{"compound": "IrSF", "space_group": "P3m1, #156", "method": "PET-MAD-S 1.6+D3(BJ) (machine-learned potential)", "G_VRH [GPa]": 28.89, "VRH-averaged elastic modulus E [GPa]": 73.23, "c11 [GPa]": 165.2, "c12 [GPa]": 56.66, "c13 [GPa]": 25.50, "c33 [GPa]": 42.41}
{"compound": "Sc4Pt2PdNi", "space_group": "R-3m, #166", "method": "PET-OMat-S (machine-learned potential)", "remark": "without LO-TO splitting", "top zone-centre optical mode [1/cm]": 247}
{"compound": "TiZnSn", "space_group": "P63/mmc, #194", "method": "r2SCAN+D3(BJ)-ATM", "net magnetization [μ_B/atom]": 0.34}
{"compound": "MgAg2MoSe4", "space_group": "I-4, #82", "method": "HSE", "remark": "not the ground state", "directional harmonic mean hole mass ⟨1/m_h*⟩⁻¹ [mₑ]": 1.126, "G_VRH [GPa]": 12.84, "VRH-averaged elastic modulus E [GPa]": 35.40, "c11 [GPa]": 61.16, "c12 [GPa]": 41.85, "c13 [GPa]": 43.14}
{"compound": "CaAg2PbSSe3", "space_group": "P1, #1", "system": "under an applied pressure of 2 GPa", "method": "HSE", "N(E) within ~0.2 eV of E_F [states/eV per atom]": 0.335}
{"compound": "VW2", "space_group": "P21/m, #11", "method": "r²SCAN", "calculated E_gap [eV]": 0.00}
{"compound": "MnFe2Ni", "space_group": "P4/mmm, #123", "system": "-1.6% (001) biaxial strain", "method": "PBEsol+DMFT", "maximum long-time d-shell magnetic moment in the paramagnetic phase [Bohr magnetons]": 1.031, "highest instantaneous on-site magnetic moment of the d electrons [Bohr magnetons]": 2.134, "mass enhancement m*/m": 2.201}
{"compound": "Ti4NiGaN2", "space_group": "P-6m2, #187", "system": "under uniaxial strain of -1.5% in the [1-100] direction", "method": "PET-OMat-S (machine-learned potential)", "E(ε) − E(0) [meV atom⁻¹]": 2.128, "uniaxial stress (+ tensile, − compressive) [GPa]": -3.534}